| Crystal | Functional | q_Bader(ads) [e] | Work function shift on adsorption at 1 adsorbate per 1.53 nm² [eV] | Maximum harmonic vibrational wavenumber of the adsorbate [cm⁻¹] |
|---|---|---|---|---|
| CHCCHCHC adsorbed on Si-terminated NbSi2(10-12) | rev-vdW-DF2 | -3.46 | -0.34 | 3008 |